diamond cubic Si, Pt interstitial (Pt_i), uncharged
functional: DFT (r2SCAN)
remark: rough, as an atom is too loosely held to be harmonic
longitudinal force constant ΦL(Pt–Si) for the 6 Si atoms nearest to Pt: 6.0 eV/Å²